According to r2SCAN on HSE06 geometries, Mn on La's site in hexagonal La2O3 (P-3m1) (charge 0, spin 2, about C1 symmetry, nucleus: La with 7 O at 2.34 to 2.98 Å, 3.91 Å from the atom with the most spin) (remark: hardly checked against measurements for such a metal; the isotropic part lacks core polarization) has an A_iso(¹³⁹La) of 4.35 MHz and an anisotropic ¹³⁹La hyperfine coupling constant b (A∥ = a + 2b) of 0.37 MHz.